We ran r2SCAN meta-GGA on Ge1 S4 Y5 (No. 87) and found that its phonon-limited resistivity along the most conductive direction at 300 K is 21.10 uOhm cm.
We ran r2SCAN meta-GGA on 211 MAX phase Nb2AlC and found that its phonon-limited resistivity along the most conductive direction at 300 K is 11.89 uOhm cm.
When Mg2Cd5In5 (C2/m) is calculated with r2SCAN meta-GGA, the phonon-limited resistivity along the most conductive direction at 300 K is 11.63 uOhm cm.
We ran r2SCAN meta-GGA on Na2Pd4Ga3 intermetallic (No. 64) and found that its phonon-limited resistivity along the most conductive direction at 300 K is 19.88 uOhm cm.
When Nd2Pt4Al3 intermetallic (No. 64) is calculated with r2SCAN meta-GGA, the phonon-limited resistivity along the most conductive direction at 300 K is 68.10 uOhm cm.
We ran r2SCAN meta-GGA on Li2Ni3Zn4 intermetallic (No. 164) and found that its phonon-limited resistivity along the most conductive direction at 300 K is 9.21 uOhm cm, its ratio of the largest to the smallest principal resistivity is 1.76, its phonon contribution to the resistivity at 77 K (Ziman formula, r2SCAN meta-GGA) is 1.73 uOhm cm, its phonon-limited (1/ρ)(dρ/dT) at T = 300 K from r2SCAN is 0.368 % per K, its Drude relaxation time at 300 K (r2SCAN) is 15.0 fs and its ħω_p (r²SCAN) is 5.51 eV.
When FeCo3Ge (iron cobalt germanide) (No. 160) is calculated with GGA-PBEsol, the phonon-limited resistivity along the most conductive direction at 300 K is 7.77 uOhm cm, the average phonon-limited current spin polarization is 90 %, the absolute value of the average spin polarisation of the phonon-limited current is 90 % and the largest phonon-limited transport spin polarisation along any direction is 93 %.
We ran r2SCAN meta-GGA on Zr3Cu4Si4 (zirconium copper silicide) (No. 71) and found that its phonon-limited resistivity along the most conductive direction at 300 K is 35.33 uOhm cm.
When L12 LaPd3 (Pm-3m) is calculated with GGA-PBEsol, the phonon-limited resistivity along the most conductive direction at 300 K is 7.46 uOhm cm, the ratio of the largest to the smallest principal resistivity is 1.00, the Ziman resistivity ρ_e-ph at T = 77 K is 1.43 uOhm cm, the temperature coefficient of the phonon-limited resistivity at 300 K is 0.348 % per K, the electron mean free time in the Drude model at 300 K is 31.3 fs and the plasma frequency (PBEsol) is 4.58 eV.
We ran GGA-PBEsol on Mn3Ga2Al intermetallic (No. 123) and found that its phonon-limited resistivity along the most conductive direction at 300 K is 16.58 uOhm cm, its absolute value of the average spin polarisation of the phonon-limited current is 0.00 % and its largest phonon-limited transport spin polarisation along any direction is 0.00 %.
We ran r2SCAN meta-GGA on HfRh2 intermetallic (No. 62) and found that its phonon-limited resistivity along the most conductive direction at 300 K is 42.79 uOhm cm, its ratio of the largest to the smallest principal resistivity is 1.67, its phonon contribution to the resistivity at 77 K (Ziman formula, r2SCAN meta-GGA) is 9.68 uOhm cm, its phonon-limited (1/ρ)(dρ/dT) at T = 300 K from r2SCAN is 0.354 % per K, its Drude relaxation time at 300 K (r2SCAN) is 15.2 fs and its ħω_p (r²SCAN) is 2.42 eV.
When LaTh intermetallic (No. 123) is calculated with GGA-PBEsol, the phonon-limited resistivity along the most conductive direction at 300 K is 37.67 uOhm cm, the ratio of the largest to the smallest principal resistivity is 1.18, the Ziman resistivity ρ_e-ph at T = 77 K is 9.04 uOhm cm, the temperature coefficient of the phonon-limited resistivity at 300 K is 0.339 % per K, the electron mean free time in the Drude model at 300 K is 3.2 fs and the plasma frequency (PBEsol) is 6.16 eV.
When BaMg2Ag3 intermetallic (No. 63) is calculated with r2SCAN meta-GGA, the phonon-limited resistivity along the most conductive direction at 300 K is 26.22 uOhm cm.
We ran r2SCAN meta-GGA on La4Ir2I3 (P-3m1) and found that its phonon-limited resistivity along the most conductive direction at 300 K is 105.32 uOhm cm.
When Tm2Zn17 (R-3m) is calculated with GGA-PBEsol, the phonon-limited resistivity along the most conductive direction at 300 K is 16.18 uOhm cm, the ratio of the largest to the smallest principal resistivity is 1.15, the Ziman resistivity ρ_e-ph at T = 77 K is 3.29 uOhm cm, the temperature coefficient of the phonon-limited resistivity at 300 K is 0.351 % per K, the electron mean free time in the Drude model at 300 K is 14.1 fs and the plasma frequency (PBEsol) is 4.42 eV.
When Mg2Ga intermetallic (No. 190) is calculated with GGA-PBEsol, the phonon-limited resistivity along the most conductive direction at 300 K is 28.36 uOhm cm, the ratio of the largest to the smallest principal resistivity is 1.11, the Ziman resistivity ρ_e-ph at T = 77 K is 5.94 uOhm cm, the temperature coefficient of the phonon-limited resistivity at 300 K is 0.349 % per K, the electron mean free time in the Drude model at 300 K is 7.8 fs and the plasma frequency (PBEsol) is 4.61 eV.
We ran r2SCAN meta-GGA on Na8Sr (I4/mmm) and found that its phonon-limited resistivity along the most conductive direction at 300 K is 6.78 uOhm cm.
When LaZnAl (C2/m) is calculated with GGA-PBEsol, the phonon-limited resistivity along the most conductive direction at 300 K is 40.16 uOhm cm, the ratio of the largest to the smallest principal resistivity is 1.53, the Ziman resistivity ρ_e-ph at T = 77 K is 9.29 uOhm cm, the temperature coefficient of the phonon-limited resistivity at 300 K is 0.356 % per K, the electron mean free time in the Drude model at 300 K is 14.1 fs and the plasma frequency (PBEsol) is 2.61 eV.
We ran GGA-PBEsol on S1 Se1 Ta5 (No. 107) and found that its phonon-limited resistivity along the most conductive direction at 300 K is 23.24 uOhm cm, its ratio of the largest to the smallest principal resistivity is 2.46, its Ziman resistivity ρ_e-ph at T = 77 K is 5.03 uOhm cm, its temperature coefficient of the phonon-limited resistivity at 300 K is 0.357 % per K, its electron mean free time in the Drude model at 300 K is 12.9 fs and its plasma frequency (PBEsol) is 3.62 eV.
When B1 N3 Zr4 (No. 221) is calculated with r2SCAN meta-GGA, the phonon-limited resistivity along the most conductive direction at 300 K is 23.18 uOhm cm.
When Ba3Cd5 intermetallic (No. 194) is calculated with r2SCAN meta-GGA, the phonon-limited resistivity along the most conductive direction at 300 K is 67.02 uOhm cm.
When Pr3NiGa intermetallic (No. 26) (spin-orbit: if heavy) is calculated with r2SCAN meta-GGA, the phonon-limited resistivity along the most conductive direction at 300 K is 175.52 uOhm cm, the ratio of the largest to the smallest principal resistivity is 1.39, the phonon contribution to the resistivity at 77 K from Ziman's formula with the r2SCAN functional and any spin-orbit coupling (SOC) correction is 45.42 uOhm cm, the (1/ρ)(dρ/dT) of the phonon-limited resistivity at 300 K in r2SCAN with any SOC correction is 0.341 % per K, the electron transport relaxation time τ_tr at 300 K (Drude model, r2SCAN, incl. any SOC correction) is 4.0 fs and the plasma frequency (r2SCAN, with any SOC correction) is 2.44 eV.
We ran GGA-PBEsol on FeCo3Al2 (P4/mmm) and found that its phonon-limited resistivity along the most conductive direction at 300 K is 4.50 uOhm cm.
When CsGa7 intermetallic (No. 166) is calculated with r2SCAN meta-GGA, the phonon-limited resistivity along the most conductive direction at 300 K is 70.13 uOhm cm.